NH2NH on acac-precovered Ru(0001) (2.5 acac/nm²), 1.59 nm² cell, acac: acetylacetonate
functional: rev-vdW-DF2
remark: this method missed its lab check on clean surfaces; the clean surface's cell may differ in width
change in adsorption energy relative to the clean surface (positive = weaker binding): 0.56 eV

H2 adsorbed on Mo(110) precovered with 8.0 O per nm², 1.12 nm² cell
functional: rev-vdW-DF2
remark: this method missed its lab check on clean surfaces; it may split as it lands; it binds differently on the clean surface
change in adsorption energy relative to the clean surface (positive = weaker binding): 0.33 eV